According to r²SCAN, manganese interstitial migration in hexagonal VN (P-6m2) has a Bader charge of Mn (at the transition state) of 0.66 e, a magnetic moment of Mn (at the transition state) of 0.48 μB, a relaxation volume (at the transition state) of 16.5 Å³, a shortest Mn-V distance (at the transition state) of 1.73 Å and a shortest Mn-N distance (at the transition state) of 1.77 Å.